Computed values

a-SiO2 (1.4 free OH nm⁻²), etch step (*O)SiF3 + HF(g) → *OH + SiF4(g) (HF breaking the last Si-O back bond; once the site has reacted with 2 HF), scission of the 1.59 Å bond at the Si with starting bonds Si-F 1.56, 1.57, 1.58 Å and Si-O 1.59 Å, in-plane cell area 1.45 nm² by HSE06-D3(BJ)//r2SCAN+rVV10 with a ωB97M-V cluster correction (remark: r2SCAN+rVV10 missed its lab check on barriers; one patch of a glass that a learned potential made; one site of one small amorphous model; the surface is metastable, as it has a lower form) → activation barrier relative to the adsorbed reactants 1.28 eV, TS energy relative to isolated reactants 0.75 eV, backward activation energy Ea,b (adsorbed products as reference) 0.95 eV, effective activation energy Ea,eff (largest rise from any state to any subsequent state, desorption included) 1.28 eV
Cl-terminated Si(100)-(2×1), one Cl per dimer atom, etch step (*Si)2(*SiCl)Si• + C2F6(g) → (*Si)2(*SiCl)SiF + CF3(CF2)(g) (the dangling bond taking F from C2F6), surface unit cell of 1.18 nm² by rev-vdW-DF2//r2SCAN+rVV10 (remark: r2SCAN+rVV10 missed its lab check on barriers; semilocal DFT tends to lower or remove radicals' barriers) → activation barrier relative to the adsorbed state 0.81 eV, transition state energy with respect to the separated reactants 0.62 eV, transition-state energy relative to the adsorbed products 1.19 eV, Ea,overall (largest rise from any state to a later one, incl. desorption) 0.81 eV